Simulation summary

Compound; Space group; Case; Theory; Remark; Result
AlN (wurtzite), La content 33.3% of cation sites; -; σ = 0, single SQS configuration, Al₃₂La₁₆N₄₈; r²SCAN+rVV10; -; "static k value perpendicular to the c-axis at fixed strain 16.01; εzz (static, z ∥ c) at constant strain 17.79"
SrTiO₃ (perovskite); -; (110) film at +3% biaxial strain, space group Cc, pseudocubic axes a ≤ b; r²SCAN+rVV10; not checked against measurements; "cell parameter a 3.927 angstrom; lattice parameter b 3.927 angstrom; lattice constant c 4.014 angstrom; V/f.u. 61.84 Å3; mean interoctahedral B–X–B bond angle 170.1 degrees; maximum lattice angle deviation from 90° 2.6 degrees"
bare ruthenium(0001); -; "reaction RuO4 → RuO4* (between the inhibitors) at a full inhibitor layer of butanal (bound by butanal → C4H7O* + ½ H2; 3.8 per nm²), lateral cell area: 1.57 nm²"; optB88-vdW//r²SCAN+rVV10; "not checked against measurements; the inhibitors move aside, over an unknown barrier"; reaction energy before product desorption, relative to the separated reactants -3.30 eV
a 4-layer stack of MoS2 in AbA BcB CbC AcA stacking; -; sites lettered from the bottom, anions in capitals; HSE06 on r²SCAN+rVV10 geometries; not checked against measurements; "difference in mean electrostatic potential at the atomic sites (layer 2 minus layer 1, counted from the bottom) -43.7 mV; difference in mean electrostatic potential at the atomic sites (layer 3 minus layer 2, counted from the bottom) 0.0 mV; difference in mean electrostatic potential at the atomic sites (layer 4 minus layer 3, counted from the bottom) 43.7 mV"
beta-gallium oxide; C2/m, monoclinic; Li_Ga, 4-fold O-coordinated Ga site, mean distance 1.84 Å, total magnetic moment 1 μB for q = -1 and 0 μB for q = -2, metastable configuration for q = -2; HISS; this method missed its lab check; "charge-state transition level (-/2-) referenced to the VBM 2.46 eV; charge-state transition level (-/2-) under the CBM 2.93 eV"
amorphous Ta2O5 with 4.7 OH per nm²; -; reaction O-H* + Ti(OiPr)4 → O-Ti(OiPr)3* + iPrOH (first ligand exchange), 1.27 nm² cell; ωB97M-V//r²SCAN+rVV10; "r2SCAN+rVV10 missed its lab check on barriers; one patch of a glass that a learned potential made"; "activation barrier from the adsorbed state 0.82 eV; relative energy of the transition state (zero = separated reactants) -1.58 eV; reverse reaction barrier relative to the adsorbed product state 0.55 eV; energetic span of the reaction path, desorption included (largest rise from any state to a later one) 1.25 eV"
post-reaction complex of the gas-phase protolysis Ni(CH₂CHCH₂)₂ + HCl → Ni(CH₂CHCH₂)Cl + CH₃CHCH₂; -; 2S+1 = 1; ωB97X-D3(BJ); -; "S − S(separated reactants) at 298 K and 1 bar -120.0 J/(mol K); Hirshfeld group charge Q of the atoms originating from the first reactant 0.29 e"
the gas-phase dissociative ionization e⁻ + MgCl(SH) → Mg(SH)⁺ + Cl + 2 e⁻; -; -; B2GP-PLYP-D3(BJ)//ωB97X-D3(BJ); not checked against measurements; thermodynamic threshold energy at 0 K 11.97 eV